- (110)-oriented In4AsP3 surface [P-43m], outermost layer In2AsP, subsurface In2P2, from the bulk band edges: HSE ionization potential (IP) 5.49 eV
- Mn2TiO4 [P4322], (100) surface, ending in half a plane of O over 2 Mn, from the bulk band edges: r2SCAN+U ionization potential (IP) 4.20 eV
- (100)-oriented La2Zn2SbAsO2 surface [P4mm], outermost layer LaZnSbO, subsurface LaZnAsO, from the bulk band edges: r²SCAN ionization potential (IP) 3.71 eV
- scandium orthoarsenate (ScAsO4) [Cmcm], (011) slab, outermost layer 4 O, subsurface As, from the bulk band edges: r²SCAN ionization potential (IP) 8.32 eV
- thorium orthogermanate (ThGeO4) [I41/a], (001) slab, outermost layer 2 O, subsurface ThGe, from the bulk band edges: r²SCAN ionization potential (IP) 7.38 eV
- sodium yttrium oxide (NaYO2) [C2/c], (001) slab, outermost layer O, subsurface NaY, from the bulk band edges: r²SCAN ionization potential (IP) 4.90 eV
- germanium(II) fluoride (GeF2) [P212121], (101) slab, outermost layer Ge, subsurface F, from the bulk band edges: HSE ionization potential (IP) 7.17 eV
- boron trisulfide (B2S3) [P21/c], (102) slab, outermost layer B2S3, subsurface B2S3, from the bulk band edges: HSE ionization potential (IP) 6.84 eV
- (110)-oriented C6H12Cl2GeSe2 surface [Cmc21], outermost layer Cl, subsurface Cl, Ge, H, CH2, 2 H, H, C, CSe and H, from the bulk band edges: r2SCAN+rVV10 ionization potential (IP) 5.83 eV
- (10-11)-oriented zinc metasilicate ilmenite surface, outermost layer O, subsurface Si, from the bulk band edges: r²SCAN ionization potential (IP) 8.54 eV
- schiavinatoite (NbBO4), (101) slab, outermost layer BO, subsurface O, from the bulk band edges: r²SCAN ionization potential (IP) 7.31 eV
- (111)-oriented antifluorite distrontium silicide surface, outermost layer Sr, subsurface Si, from the bulk band edges: r²SCAN ionization potential (IP) 2.41 eV
- (100)-oriented Ag2MgGeO4 surface [I-4], outermost layer O, subsurface O and Ag2MgGe, from the bulk band edges: HSE ionization potential (IP) 7.54 eV
- (100)-oriented Cs3PuO4(OH)2·3H2O surface [C2/c], outermost layer a half-occupied layer of CsO, subsurface H, from the bulk band edges: HSE ionization potential (IP) 6.10 eV
- zinc gallium oxide (ZnGa2O4) [Imma], (001) slab, outermost layer a half-occupied layer of Ga2O4, subsurface Ga, from the bulk band edges: r²SCAN ionization potential (IP) 8.48 eV
- (010)-oriented SrIn2Se4 surface [Fddd], outermost layer a half-occupied layer of Sr, subsurface Se, In2Se2, Se, Sr and Se, from the bulk band edges: r2SCAN+rVV10 ionization potential (IP) 4.77 eV
- (101)-oriented La4N2Se3 surface [C2/c], outermost layer N, subsurface LaSe, from the bulk band edges: r2SCAN+rVV10 ionization potential (IP) 4.41 eV
- (110)-oriented SrCoF5 surface [C2/c], outermost layer F, subsurface F and F, from the bulk band edges: r2SCAN+U ionization potential (IP) 10.41 eV
- (100)-oriented columbite-type calcium metaniobate surface, outermost layer O, subsurface Nb, from the bulk band edges: HSE ionization potential (IP) 9.00 eV
- (111)-oriented cubic yttrium sesquioxide surface [Ia-3], outermost layer 3 O, subsurface 3 O and 3 O, from the bulk band edges: HSE ionization potential (IP) 6.87 eV
- (10-10)-oriented Ba3TeS2 surface [P-3m1], outermost layer a half-occupied layer of BaTe, subsurface BaS, from the bulk band edges: r2SCAN+rVV10 ionization potential (IP) 4.46 eV
- (001)-oriented Rb3NaTiO4 surface [P21/c], outermost layer Rb, subsurface O, Rb and RbNa, from the bulk band edges: r²SCAN ionization potential (IP) 3.58 eV
- (010)-oriented CaAgF3 surface [Pnma], outermost layer AgF, subsurface F, from the bulk band edges: r²SCAN ionization potential (IP) 6.48 eV
- CuFeS2 [I-42d], (101) surface, ending in half a plane of S over Fe, S and Cu, from the bulk band edges: r²SCAN ionization potential (IP) 6.33 eV